Within r2SCAN+rVV10, a single H adatom on bare CoSi2(111), ending in a Si-Co-Si trilayer (remark: this method missed its lab check on barriers) is found to have a hopping diffusion barrier in the easiest direction of 0.501 eV. a single Mn atom adsorbed on the Ta(110) surface at a biaxial tensile strain of 1.5% was studied in RPBE (remark: not checked against measurements), where its hopping diffusion barrier in the easiest direction equals 0.360 eV. Within rev-vdW-DF2, one Na adatom on adsorbate-free anatase TiO₂(101) (remark: the same calculation in r2SCAN+rVV10 missed its lab check on barriers) is found to have a hopping diffusion barrier in the easiest direction of 0.525 eV and a hopping diffusion barrier in the second easiest direction of 0.928 eV. Within GGA-PBEsol, a single platinum adatom on a bare InAs(110) surface (remark: the same calculation in r2SCAN+rVV10 missed its lab check on barriers; the adatom is metastable, as it's lower once it enters or rearranges the surface; it may sink or react before it hops; probably depends on the cell's size) is found to have a hopping diffusion barrier in the easiest direction of 0.391 eV. Ge/W(211) (single adatom) was studied in RPBE (remark: the same calculation in r2SCAN+rVV10 missed its lab check on barriers), where its hopping diffusion barrier in the easiest direction equals 0.426 eV and its hopping diffusion barrier in the second easiest direction equals 1.343 eV. an adsorbed Ag monomer on clean ZrO₂(1̄11) (monoclinic phase) was studied in rev-vdW-DF2 (remark: the same calculation in r2SCAN+rVV10 missed its lab check on barriers; the search for paths was incomplete), where its hopping diffusion barrier in the easiest direction equals 0.240 eV. a single C adatom on Al(100) was studied in r2SCAN+rVV10 (remark: this method missed its lab check on barriers), where its hopping diffusion barrier in the easiest direction equals 0.916 eV. an isolated Mo adatom on a 1T-ZrS₂ monolayer was studied in HSE06//r2SCAN+rVV10 (remark: the same calculation in r2SCAN+rVV10 missed its lab check on barriers; assumes that the spin changes freely along the path), where its hopping diffusion barrier in the easiest direction equals 1.579 eV.